[RPBE ΔSCF on r2SCAN+rVV10 geometries] O(2×2)/Ru(0001) surface with hcp-site O at 1/4 ML coverage, C atom (in C8H10O2Ru; bonded to 3 C and Ru; one of 2 alike) of the adsorbed product of the step Ru(dmbd)(CO)3 → Ru(dmbd)(CO)2* + CO* (dmbd = 2,3-dimethylbutadiene), adsorbate coverage of 0.99 per nm² (remark: its lab check passed, but had no case like this; the product may have lower forms): C 1s core-level binding energy (CLBE, Fermi-level reference, aligned to one measured peak) = 284.48 eV
[PBEsol ΔSCF on r2SCAN+rVV10 geometries] clean (111) surface of copper, C atom (bonded to H and 2 C, and to Cu of the surface; one of 4 alike) of intact adsorbed CpH, adsorbate coverage of 1.14 per nm² (remark: its lab check passed, but had no case like this): C 1s core-level binding energy (CLBE, Fermi-level reference, aligned to one measured peak) = 284.15 eV
[PBEsol ΔSCF on r2SCAN+rVV10 geometries] clean α-Al₂O₃(0001) slab, C atom (bonded to H, 2 C and Mg; C-C 1.41 to 1.42 Å, C-Mg 2.46 Å; one of 2 alike) of intact adsorbed MgCp2, adsorbate coverage of 0.73 per nm² (remark: its lab check passed, but had no case like this; partly dissociated, with a bond stretched by over 18%): C 1s core ionization energy (relative to the vacuum level of the surface with no adsorbate, calibrated using one experimental peak) = 289.41 eV
[r2SCAN ΔSCF on r2SCAN+rVV10 geometries] NH₂/NH-terminated β-Si₃N₄(0001) with 6.0 NH₂ nm⁻² and 6.0 NH nm⁻², C atom (in C5HF6O2, which has no bond to the surface; bonded to O and 2 C; one of 2 alike) of reacted hexafluoroacetylacetone (enol) (split into C5HF6O2 (with no bond to the surface) and H (on N)), adsorbate coverage of 0.67 per nm² (remark: its lab check passed, but had no case like this; other products may be lower; less sure, as electrons probably drifted into a level that the hole pulls down): C 1s core ionization energy (relative to the vacuum level of the surface with no adsorbate, calibrated using one experimental peak) = 291.01 eV
[RPBE ΔSCF on r2SCAN+rVV10 geometries] clean (111) surface of iridium, C atom (bonded to H, 2 C and Zr; one of 5 alike) of intact adsorbed ZrCp(NMe2)3, adsorbate coverage of 0.98 per nm² (remark: its lab check passed, but had no case like this; at best metastable, as a reacted form is lower; the hole is probably overscreened in this small cell; a charge-transfer final state, so the main line may lie higher): C 1s core-level binding energy (CLBE, Fermi-level reference, aligned to one measured peak) = 284.93 eV
[PBEsol ΔSCF on r2SCAN+rVV10 geometries] dried amorphous SiO₂ surface with strained, exposed Si and a free OH density of 1.4 nm⁻², C atom (bonded to 3 H and C; 0.9 Å above the adsorbate-free surface's top heavy atom) of intact adsorbed iPrOH, adsorbate coverage of 0.69 per nm² (remark: its lab check passed, but had no case like this; one small patch, and a learned potential made the glass; the surface is metastable, as it has a lower form; at best metastable, as a reacted form is lower): C 1s core ionization energy (relative to the vacuum level of the surface with no adsorbate, calibrated using one experimental peak) = 291.19 eV
[r2SCAN ΔSCF on r2SCAN+rVV10 geometries] CoSi₂(111) (bare, Si-Co-Si termination), C atom (bonded to 3 H and C; one of 2 alike) of intact adsorbed SiH3(NEt2), adsorbate coverage of 0.91 per nm² (remark: its lab check passed, but had no case like this; at best metastable, as a reacted form is lower): C 1s core-level binding energy (CLBE, Fermi-level reference, aligned to one measured peak) = 284.82 eV
[r2SCAN ΔSCF on r2SCAN+rVV10 geometries] bare a-InGaZnO₄ surface, C atom (bonded to 3 H and Si; one of 3 alike) of intact adsorbed SiMe3(NMe2), adsorbate coverage of 0.86 per nm² (remark: its lab check passed, but had no case like this; one small patch, and a learned potential made the glass): C 1s core ionization energy (relative to the vacuum level of the surface with no adsorbate, calibrated using one experimental peak) = 290.02 eV
[RPBE ΔSCF on r2SCAN+rVV10 geometries] gaseous trifluoroacetylacetone (enol) (Htfac), C atom (bonded to O and 2 C; C-O 1.31 Å, C-C 1.38 to 1.48 Å), isolated molecular species: vacuum-referenced C 1s core-level binding energy calibrated against one experimental peak = 293.38 eV, C 1s binding energy shift relative to C bonded to 4 H in gas-phase CH₄ = 2.54 eV
[r2SCAN ΔSCF on r2SCAN+rVV10 geometries] hydroxylated bixbyite In2O3(111), with 3.4 bridging OH per nm², C atom (in C9H24HfN3; bonded to 2 H, N and C; one of 3 alike) of the adsorbed product of the step O-H* + Hf(NEtMe)4 → O-Hf(NEtMe)3* + HNEtMe, coverage 0.56 per nm² (remark: its lab check passed, but had no case like this; the product may have lower forms): C 1s core ionization energy (relative to the vacuum level of the surface with no adsorbate, calibrated using one experimental peak) = 289.38 eV
[PBEsol ΔSCF on r2SCAN+rVV10 geometries] gaseous tetraisopropoxotitanium (Ti(OiPr)4), C atom (bonded to H, O and 2 C; one of 4 alike), isolated molecule: vacuum-referenced C 1s core-level binding energy calibrated against one experimental peak = 291.76 eV, C 1s binding energy shift relative to C bonded to 4 H in gas-phase CH₄ = 0.92 eV
[PBEsol ΔSCF on r2SCAN+rVV10 geometries] gaseous triethoxoantimony (Sb(OEt)3), C atom (bonded to 2 H, O and C; one of 3 alike), isolated molecule (remark: its lab check passed, but lacked some of these elements): vacuum-referenced C 1s core-level binding energy calibrated against one experimental peak = 291.79 eV, C 1s binding energy shift relative to C bonded to 4 H in gas-phase CH₄ = 0.95 eV
[PBEsol ΔSCF on r2SCAN+rVV10 geometries] bare Mo(110), C atom (in CH3; bonded to 3 H, and to 3 Mo of the surface; one of 3 alike) of the adsorbed product of the step AlMe* → Al* + Me* (earlier: AlMe3 monomer dissociates at its bond to Me, then the fragment gives Me to the face), coverage 0.89 per nm² (remark: its lab check passed, but had no case like this; the product may have lower forms): C 1s core-level binding energy (CLBE, Fermi-level reference, aligned to one measured peak) = 284.35 eV
[PBEsol ΔSCF on r2SCAN+rVV10 geometries] hydroxylated m-ZrO₂(1̄11) at a bridging OH coverage of 4.5 nm⁻², C atom (in C7H12HfNO; bonded to 3 H and N; one of 2 alike) of the adsorbed product of the step O-Hf(C5H5)(NMe2)2* + H2O → O-Hf(C5H5)(NMe2)(OH)* + HNMe2 (earlier: HfCp(NMe2)3 binds at O-H and loses NMe2 as HNMe2), adsorbate coverage of 0.75 per nm² (remark: its lab check passed, but had no case like this; the product may have lower forms): C 1s core ionization energy (relative to the vacuum level of the surface with no adsorbate, calibrated using one experimental peak) = 290.16 eV
[r2SCAN ΔSCF on r2SCAN+rVV10 geometries] Cl-terminated Si(100)-(2×1) (one Cl per dimer atom), C atom (in C11H13Hf; bonded to H, 2 C and Hf; one of 10 alike) of reacted HfCp2Me2 (split into C11H13ClHf (with Cl from the slab, with no bond to the surface) and CH3 (on Si)), adsorbate coverage of 0.85 per nm² (remark: its lab check passed, but had no case like this; other products may be lower): C 1s core ionization energy (relative to the vacuum level of the surface with no adsorbate, calibrated using one experimental peak) = 289.73 eV
[r2SCAN ΔSCF on r2SCAN+rVV10 geometries] clean (110) surface of tungsten, C atom (in C8H10O2Ru; bonded to 2 H, C and Ru; one of 2 alike) of the adsorbed product of the step Ru(dmbd)(CO)3 → Ru(dmbd)(CO)2* + CO* (dmbd = 2,3-dimethylbutadiene), adsorbate coverage of 0.88 per nm² (remark: its lab check passed, but had no case like this; the product may have lower forms): C 1s core-level binding energy (CLBE, Fermi-level reference, aligned to one measured peak) = 283.30 eV
[PBEsol ΔSCF on r2SCAN+rVV10 geometries] bare (100) face of TiN, C atom (bonded to H, 2 C and Ru; one of 4 alike) of intact adsorbed tricarbonyl(1,3-cyclohexadiene)ruthenium, adsorbate coverage of 0.86 per nm² (remark: its lab check passed, but had no case like this; the hole is probably overscreened in this small cell; a charge-transfer final state, so the main line may lie higher): C 1s core-level binding energy (CLBE, Fermi-level reference, aligned to one measured peak) = 284.78 eV
[PBEsol ΔSCF on r2SCAN+rVV10 geometries] gaseous methoxytrimethylsilane (SiMe3(OMe)), C atom (bonded to 3 H and O), isolated molecular species: vacuum-referenced C 1s core-level binding energy calibrated against one experimental peak = 292.07 eV, C 1s binding energy shift relative to C bonded to 4 H in gas-phase CH₄ = 1.23 eV
[r2SCAN ΔSCF on r2SCAN+rVV10 geometries] clean (111) surface of platinum, C atom (in C9H9O3Ru; bonded to 3 C and Ru; one of 2 alike) of the adsorbed product of the step Ru(dmbd)(CO)3 → C9H9O3Ru* + H* (Ru(dmbd)(CO)3 dissociates at a C-H bond of one of the diene's methyls; dmbd = 2,3-dimethylbutadiene), adsorbate coverage of 0.94 per nm² (remark: its lab check passed, but had no case like this; the program warned about the relaxation's electronic state; the product may have lower forms): C 1s core-level binding energy (CLBE, Fermi-level reference, aligned to one measured peak) = 284.32 eV
[RPBE ΔSCF on r2SCAN+rVV10 geometries] gaseous tetrakis(diethylamido)titanium (Ti(NEt2)4), C atom (bonded to 2 H, N and C; one of 8 alike), isolated molecular species: vacuum-referenced C 1s core-level binding energy calibrated against one experimental peak = 290.55 eV, C 1s binding energy shift relative to C bonded to 4 H in gas-phase CH₄ = -0.29 eV
[r2SCAN ΔSCF on r2SCAN+rVV10 geometries] clean (111) surface of rhodium, C atom (in C8H10O2Ru; bonded to 3 C and Ru; one of 2 alike) of the adsorbed product of the step Ru(dmbd)(CO)3 → Ru(dmbd)(CO)2* + CO* (dmbd = 2,3-dimethylbutadiene), adsorbate coverage of 1.01 per nm² (remark: its lab check passed, but had no case like this; the product may have lower forms; a charge-transfer final state, so the main line may lie higher): C 1s core-level binding energy (CLBE, Fermi-level reference, aligned to one measured peak) = 284.44 eV
[r2SCAN ΔSCF on r2SCAN+rVV10 geometries] clean monoclinic HfO₂(1̄11) slab, C atom (bonded to 3 H and N; C-N 1.45 Å; one of 7 alike) of intact adsorbed Hf(NMe2)4, adsorbate coverage of 0.76 per nm² (remark: its lab check passed, but had no case like this): C 1s core ionization energy (relative to the vacuum level of the surface with no adsorbate, calibrated using one experimental peak) = 290.46 eV
[RPBE ΔSCF on r2SCAN+rVV10 geometries] bare (110) face of RuAl, C atom (in C4F3; bonded to 2 F and C) of reacted hexafluorobutadiene (split into 3 × F (on Al and Ru) and C4F3 (on Al and Ru)), adsorbate coverage of 1.00 per nm² (remark: its lab check passed, but had no case like this; other products may be lower): C 1s core-level binding energy (CLBE, Fermi-level reference, aligned to one measured peak) = 287.89 eV
[r2SCAN ΔSCF on r2SCAN+rVV10 geometries] Si0.5Ge0.5(100)-(2×1), with one H on each dimer atom, C atom (in C2H5Zn; bonded to 3 H and C) of reacted ZnEt2 (split into C2H5Zn (on Ge) and C2H5 (on Si)), coverage 0.82 per nm² (remark: its lab check passed, but had no case like this; one random arrangement of the alloy; other products may be lower): C 1s core ionization energy (relative to the vacuum level of the surface with no adsorbate, calibrated using one experimental peak) = 289.73 eV